formula & space group & method & result \\
\hline
MgGeS2 & R-3m & PET-OMat-S (machine-learned potential) & shear modulus (Hill average) 42.97 GPa; Young's modulus (Hill average) 106.1 GPa; elastic constant C11 120.3 GPa; elastic constant C12 35.63 GPa; elastic constant C13 42.63 GPa; elastic constant C33 116.0 GPa \\
FeCoAl2 & Fm-3m & DFT-LDA & computed band gap 0.00 eV \\
Sr4PbTe5 (strontium lead telluride) & I4/mmm & GW (G0W0@HSE06) & computed band gap 2.13 eV \\
H-LaBO3 & P21/m & DFT (PBEsol) & bulk modulus 110 GPa \\